Calculated properties

crystal, system, theory, surface energy [J/m²]
(0001)-oriented alpha-gallium oxide surface, t_film = 4.5 Å, PBEsol, 1.19